With LAK on r2SCAN geometries, we obtain for a Zn atom (neighbours O at 1.99, 2.01, 2.03 and 2.18 Å; nearest metal Ga at 3.15 Å; 2.03 Å from the defect) at an O vacancy (charge +1; the missing O was bonded to 2 Ga and 1 Zn; nearest metals Ga at 1.8 Å, Zn at 2.0 Å, In at 2.5 Å, Ga at 3.0 Å and Zn at 3.2 Å) in amorphous 2:3:1 indium-gallium-zinc oxide (remark: a learned potential made the glass; it may ionize in a larger cell; this form is never the stable one in HSE06) a l = 0 component of the spin population in the atom's PAW augmentation sphere of 0.014 electrons, a p-orbital spin population in the atom's PAW sphere of 0.013 electrons and a l = 2 spin population in the atom's PAW augmentation sphere of 0.009 electrons.